tetragonal Zn₅HgTe₆ [P4̄m2, No. 115], point defect V(Te)⁰ (site 2 of 3), 24-atom supercell
functional: GW (G0W0@r2SCAN)
computed widest gap near the Fermi level: 1.752 eV
computed gap between filled and empty levels: 1.752 eV

rhombohedral LuYLa₂O₆ [R3, No. 146], point defect V(La)⁰ (site 1 of 2), 30-atom supercell
functional: BLYP
computed widest gap near the Fermi level: 3.911 eV
computed gap between filled and empty levels: 0.000 eV

monoclinic Cs₄HClBr₂ [P2/m, No. 10], point defect Te(Cl), 1/4 substitution
functional: DFT (r2SCAN)
computed widest gap near the Fermi level: 3.458 eV
computed gap between filled and empty levels: 0.127 eV

Ba3SrNb2O9 [P-3m1]
functional: hybrid DFT (HSE06)
computed widest gap near the Fermi level: 4.449 eV
computed gap between filled and empty levels: 4.449 eV

tetragonal zinc tantalate [P4₂/mnm, No. 136], point defect C(O) (site 1 of 2), dopant: C, 8.33%
functional: mBJ
computed widest gap near the Fermi level: 2.469 eV
computed gap between filled and empty levels: 2.469 eV
experimental value: undoped ZnTa2O6 (Pbcn): band gap = 4.36 eV

tetragonal Ca₂K₂PAs [P4mm, No. 99], point defect Si(As), 1/4 substitution
functional: WC
remark: doubtful
computed widest gap near the Fermi level: 0.953 eV
computed gap between filled and empty levels: 0.000 eV

monoclinic Zn₂Cd₂Se₃Te [C2, No. 5]
functional: hybrid DFT (HSE06)
computed widest gap near the Fermi level: 1.717 eV
computed gap between filled and empty levels: 1.717 eV

rhombohedral Ag₃Fr₃Sb₂ [R3̄m, No. 166], point defect Cd(Ag), 1/12 substitution
functional: DFT (PBEsol)
computed widest gap near the Fermi level: 1.086 eV
computed gap between filled and empty levels: 0.000 eV